r²SCAN + T-matrix and Boltzmann transport predicts that a substitutional silver impurity at the silicon site in 4H-carborundum (space group P6₃mc) (4H phase, Si h-site, charge q = 0, 3 unpaired spins, defect density 1e20 cm⁻³, isotropic average) (remark: this method missed its lab check; leaves out scattering by the defect's spin or reorientation) has a 300 K lattice thermal conductivity with phonon MFPs boundary-limited to 20 nm of 25.0 W m-1 K-1, a 300 K lattice thermal conductivity with phonon MFPs boundary-limited to 100 nm of 52.7 W m-1 K-1 and a 300 K lattice thermal conductivity with phonon MFPs boundary-limited to 1000 nm of 85.2 W m-1 K-1.